Simulation summary

crystal & method & remark & result \\
\hline
single-layer MoSSe (S side down) contacted by Pd(110) & r2SCAN+rVV10 with HSE06 band edges & this method failed a lab check: a barrier's change between two contacts, against spectra & n-SBH 0.781 eV; p-SBH 1.17 eV \\
tetragonal LaOF(001)/orthorhombic BaZnOS(010) & r2SCAN+rVV10 & - & ideal work of separation (W_sep) 1.28 J/m²; minimum distance across the interface d_min 2.52 Å; interface dipole -0.584 eV \\
amorphous Hf0.7Ca0.3O1.7 on GaN & r2SCAN with hybrid band edges & a learned potential made the glass & VBO (barrier for holes) 1.09 eV \\
Pnnm RuSb2(101) on Pm-3m BaSnO3(100) & r2SCAN+rVV10 & - & ideal work of separation (W_sep) 1.29 J/m²; minimum distance across the interface d_min 2.07 Å; interface dipole 0.735 eV \\